First-principles data

cubic GaNbF₆ (space group Fm-3m) by N12 => min. optical phonon freq. at Γ (imag. as negative) 17.96 cm⁻¹